DFT results

compound, symmetry, case, theory, remark, result
amorphous-phase In2O3, -, "O atom (of a hydroxyl; neighbours In at 2.23 Å (which has 6 O), In at 2.32 Å (6 O), In at 2.33 Å (6 O); H at 0.970 Å; 0.97 Å from the defect) at interstitial H (charge +1; as a hydroxyl; nearest metals In at 2.5 Å, In at 2.6 Å, In at 2.7 Å, In at 2.8 Å and In at 3.0 Å)", HSE06 on r2SCAN geometries, such values missed their lab check; a learned potential made the glass, quadrupole coupling C_Q of ¹⁷O -5.93 MHz; field-gradient asymmetry η 0.32
Ru, P63/mmc, B trapped at a vacancy, PBEsol on rescaled r2SCAN geometries, not checked against measurements, log10 of the vacancies per host atom needed to trap half of the B (100 °C) -30.3; log10 of the vacancies per host atom needed to trap half of the B (400 °C) -17.6; log10 of the vacancies per host atom needed to trap half of the B (800 °C) -11.8
[CoF(OH)(H2O)4]+ (solvent: water), -, "octahedral, S = 0", B3LYP-D4/C-PCM with no outer waters, -, highest harmonic wavenumber 3791 cm-1
H-terminated Si(110) (one H per top-layer Si atom), -, "reaction Si-H* + PCl3 → Si-Cl* + PHCl2, simulation cell cross-section 1.25 nm²", optB88-vdW//r2SCAN+rVV10, r2SCAN+rVV10 missed its lab check on barriers, activation barrier (from the adsorbed state) 1.84 eV; transition-state energy (relative to the separated reactants) 1.44 eV
monoclinic HfO2(-111) hydroxylated to 2.3 bridged and 2.3 terminal OH groups/nm², -, "C atom (bonded to 2 H and 2 C; one of 2 alike) of intact adsorbed BuNH2, areal coverage of 0.76 per square nanometer", r2SCAN on r2SCAN+rVV10 geometries, -, "Bader charge of C (ground state) 0.06 e; Bader charge of C (with the core hole, counting its charge) -1.07 e; adsorbate's gain of Bader electrons with the core hole (which overstates the charge transfer) 0.08; range of the initial-state C 1s shifts over the like atoms (highest less lowest) 0.16 eV"
Si-N cleavage reaction in silicon nitride wet etching by aqueous OH⁻ (model cluster Si(NH2)2F-NH2), -, "plus 3 explicit H2O, etchant conc. 1 M, proceeding associatively", r2SCAN-D4/SMD//B3LYP-D4, this method missed its lab check, "Gibbs energy of the fourth intermediate relative to the separated reactants (adduct, 25 °C) -12.6 kJ/mol; Gibbs energy of the product complex relative to the separated reactants (25 °C) -47.1 kJ/mol"
"Zn0.67Mg0.33O in the flat-layer P6_3/mmc-type hexagonal structure (planarity imposed), cation sites 2.08% occupied by Sn and 2.08% vacant for charge neutrality", -, "fully relaxed, single Zn30Mg16SnO48 SQS", LDA, not checked against measurements, lattice constant a 3.405 Å; lattice constant c 4.332 Å
B1 MgO, -, "I4/mmm phase, (001) film, biaxial strain of +1%", r2SCAN+rVV10, not checked against measurements, share of O in the valence band edge 0.98; share of O in the conduction band edge 0.51; share of Mg in the conduction band edge 0.49
gaseous C2F5, -, name: pentafluoroethyl radical, ωB97M-V//ωB97X-D3(BJ), -, C 2p share of the orbital emptied by vertical ionization 54 %; F 2p share of the orbital emptied by vertical ionization 31 %; C 2s share of the orbital emptied by vertical ionization 9 %; share of the orbital emptied by vertical ionization that lies outside the free atoms' occupied shells 6 %; root-mean-square radius of the orbital emptied by vertical ionization 1.3 Å
single gas-phase pair of neutral Mg and Se atoms, -, "lowest-energy state found, ratio of the interatomic potential to the unscreened nuclear repulsion", scalar-relativistic r2SCAN, not checked against measurements, screening function (1.8 Å apart) 0.000110; screening function (2 Å apart) -0.000525; screening function (2.2 Å apart) -0.000783
reaction Co(iPr-amd)2(g) + 2 SiH2Cl2(g) → CoSi2(s) + 2 CH3CCH(g) + 4 CH3CN(g) + C2H4(g) + 5 H2(g) + 4 HCl(g), -, "iPr-amd: N,N'-diisopropylacetamidinate", RPBE//rev-vdW-DF2, "this method missed its lab check, putting depositions too far uphill", electronic reaction energy 9.47 eV; reaction free energy with each gas at 1 bar (200 °C) -1.43 eV; reaction free energy with each gas at 1 bar (300 °C) -3.34 eV; reaction free energy with each gas at 1 bar (400 °C) -5.25 eV
bare Co(0001) surface, -, "reaction Hf(NMe2)4 → Hf(NMe2)3* + NMe2* (Hf(NMe2)4 = tetrakis(dimethylamido)hafnium) at a full inhibitor layer of acetylacetone (enol) (bound by Hacac → C5H7O2* + ½ H2; 2.7 per nm²), lateral cell area 1.47 nm², under 10 Pa of gas", transition-state theory on r2SCAN+rVV10, "not checked against measurements; a structure isn't fully relaxed; from a constrained structure, not a true saddle; the final products' energy is unknown; with estimated vibrations", "log10 of the net rate per site in s⁻¹, ignoring competing reactions (150 °C) -41.5; log10 of the net rate per site in s⁻¹, ignoring competing reactions (250 °C) -34.6; log10 of the net rate per site in s⁻¹, ignoring competing reactions (350 °C) -29.9"